DFT results

Within r²SCAN, KNaMoO4 (space group P3) is found to have a ΔEf of -2.2 eV per atom.
Hf7Ge3O20 (space group I41/a) was studied in HSE, where its ΔEf equals -3.0 eV per atom.
Na3MoRh2As3 (space group P21/m) was studied in GGA-PBEsol, where its ΔEf equals -0.4 eV per atom.
Mn2AlNbO6 (space group R3) was studied in r2SCAN+U, where its ΔEf equals -2.7 eV per atom.
Within r²SCAN, Ni5Ga4 (space group R-3) (no spin) is found to have a ΔEf of -0.3 eV per atom.
Within GGA-PBE, KBaNbSe4 (space group P21/m) is found to have a ΔEf of -1.3 eV per atom.
Within r2SCAN+rVV10, K4CdZnS4 (space group Pccm) is found to have a ΔEf of -1.2 eV per atom.
Within r2SCAN+U, WSCl2 (space group I-4m2) is found to have a ΔEf of -0.6 eV per atom.
Within r²SCAN, VMo2Si6 (space group Fmmm) (no spin) is found to have a ΔEf of -0.4 eV per atom.
V2FeB2 (space group P4/mbm) was studied in r²SCAN, where its ΔEf equals -0.7 eV per atom.
Sc2CoSn6 (space group Cmmm) was studied in r²SCAN, where its ΔEf equals -0.3 eV per atom.
zirconium trichloride (ZrCl3) (space group C2/m) was studied in r2SCAN+rVV10, where its ΔEf equals -2.1 eV per atom. Experiment gives ZrCl3 (phase not stated) a formation enthalpy of -171 kcal/mol (298 K).
Within r²SCAN, TmAgF4 (space group Pmn21) is found to have a ΔEf of -3.4 eV per atom.
boron nitride (BN) (space group R3m) was studied in vdW-DF-cx, where its ΔEf equals -1.4 eV per atom. In the lab, BN (phase not stated) shows a formation enthalpy of -252.4 kJ/mol, or -1.308 eV/atom (298 K).
ScC2O4Cl3 (space group C2/m) was studied in r2SCAN+rVV10, where its ΔEf equals -1.8 eV per atom.
Li4Mn3O8 (space group F222) was studied in r2SCAN+U, where its ΔEf equals -2.1 eV per atom.